{"compound": "BaPdTe", "space_group": "#216", "method": "MS2", "remark": "doubtful: it includes the strain energy of another functional's geometry", "ΔE_f [eV per atom]": -1.0}
{"compound": "ordered BaSe0.75Te0.25", "space_group": "#139", "method": "r²SCAN+D3(BJ)", "ΔE_f [eV per atom]": -2.3}
{"compound": "Cd2Zn3S3Te2", "space_group": "#160", "method": "PET-MAD-S 1.6 (machine-learned potential)", "ΔE_f [eV per atom]": -0.7}
{"compound": "Y4Ir3Pd", "space_group": "#123", "method": "HSE06", "ΔE_f [eV per atom]": -1.0}